{"compound": "pair of neutral Cr and Ni atoms in vacuum", "system": "lowest electronic state found, unrestricted calculation", "method": "scalar-relativistic r²SCAN", "expectation value of the total spin-squared operator S² at r = 0.25 Å": 6.01, "expectation value of the total spin-squared operator S² at r = 0.3 Å": 2.01, "expectation value of the total spin-squared operator S² at r = 0.35 Å": 2.01, "expectation value of the total spin-squared operator S² at r = 0.4 Å": 2.01, "expectation value of the total spin-squared operator S² at r = 0.45 Å": 0.00, "expectation value of the total spin-squared operator S² at r = 0.5 Å": 0.00}
{"compound": "pair of neutral Mg and Mo atoms in vacuum", "system": "lowest electronic state found, unrestricted calculation", "method": "scalar-relativistic r²SCAN", "expectation value of the total spin-squared operator S² at r = 1.8 Å": 6.27, "expectation value of the total spin-squared operator S² at r = 2 Å": 6.37, "expectation value of the total spin-squared operator S² at r = 2.2 Å": 12.02, "expectation value of the total spin-squared operator S² at r = 2.4 Å": 12.02, "expectation value of the total spin-squared operator S² at r = 2.6 Å": 12.03, "expectation value of the total spin-squared operator S² at r = 2.8 Å": 12.04}